Simulation summary

With SG4, we obtain for a two-dimensional crystal of Bi₅SbS₄Te₅ (space group #8) (1 ML) a harmonic mean of the directional hole effective masses of 0.445 mₑ.
With TPSS, we obtain for K₂SBr₅Cl (space group #107) (remark: doubtful) a harmonic mean of the directional hole effective masses of 1.099 mₑ.